rMS-RPBEl gives a neutral Se-on-Te antisite (next to 1 Cd and 3 Hg) in Cd2Hg3Se2Te3 [Cm] (30-atom cell, from the pure elements) a defect formation enthalpy ΔH$_f$ of 0.02 eV.

DFT (PBEsol) predicts that CdZn3Se3Te [P3m1] has a calculated band gap E$_g$ of 0.00 eV.